Compound & Space group & Functional & Result \\
\hline
Ba1 Tl3 & Cmcm, #63 & DFT-r2SCAN & DOS at E$_F$ with SOC 0.48 per eV per atom \\
hexagonal Laves phase HfCr$_2$ & - & DFT-r2SCAN & DOS at E$_F$ with SOC 0.59 per eV per atom; cohesion energy calculated with SO coupling 4.23 eV atom⁻¹ \\